First-principles data

[PBEsol+SOC] MnCo2Sn (Fm-3m, No. 225), strained +3.38% in shear between [110] and [001]: computed band-gap energy = 0.00 eV
[DFT (PBEsol)] CaAg2La (Fm-3m, No. 225), lattice fixed to that of CaMg2La: density of states within about 0.2 eV of the Fermi energy = 0.894 states/eV per atom, mean magnitude of the group velocity on the Fermi surface = 4.031 10⁵ m/s
[DFT (PBEsol)] Li2HfI6 (R-3, No. 148): electron band mass = 1.45 mₑ
[rSCAN] Sc3N2 (P-3m1, No. 164): density of states within about 0.2 eV of the Fermi energy = 0.318 states/eV per atom
[DFT (LDA)] KBa2TaO5 (Immm, No. 71) (remark: doubtful: it includes the strain energy of another functional's geometry): formation energy from the elements = -2.96 eV/atom
[PBEsol+DMFT] Fe7Ga (Fm-3m): largest lasting magnetic moment of any d shell in the paramagnetic regime = 1.741 Bohr magnetons, largest instantaneous d-electron local moment = 2.348 Bohr magnetons, quasiparticle mass enhancement factor m*/mb = 4.536
[DFT (PBEsol)] Ba2Ca2SbTe2Cl (I4/mmm, No. 139) (remark: doubtful: the cell and its end members may not have kept one structure): enthalpy of mixing ΔH_mix from the I4/mmm end members Ba4SbTe2Cl and Ca4SbTe2Cl = 50.34 meV atom⁻¹
[DD-RSH-CAM] Ca2MgTeO6 (C2/m): computed smallest direct gap = 6.946 eV
[hybrid DFT (HSE06)] Hf2PtAl3 (Cmmm, No. 65), lattice fixed to that of Ti2PtAl3: density of states within about 0.2 eV of the Fermi energy = 0.395 states/eV per atom
[DFT (PBEsol)] CsTl2NbTe4 (I-42m, No. 121): volume = 37.8 Å^3/atom
[hybrid DFT (HSE06)] SrCoRuGe2 (I-4m2, No. 119): incompressibility = 80 GPa
[MS2] Ga3Al3Sb4As2 (P3m1, No. 156) (remark: doubtful: it includes the strain energy of another functional's geometry): formation energy from the elements = -0.26 eV/atom
[HSE12] Pd3In (R-3m, No. 166): computed band-gap energy = 0.00 eV
[DFT (PBEsol)] MgZn4Se3Te2 (Cm, No. 8), -1% equibiaxial strain in (001) (remark: without LO-TO splitting): top zone-centre optical mode = 296 cm^-1
[rVV10] ordered CdBr0.25Cl1.75 (Pm, No. 6) (remark: doubtful): harmonic mean of the directional hole effective masses = 1.310 mₑ
[SevenNet-l3i5 (machine-learned potential)] NiAg2Cu3 (P2/m, No. 10): wavenumber of the lowest-lying optical phonon at the Brillouin zone centre (negative if imaginary) = 60.84 cm^-1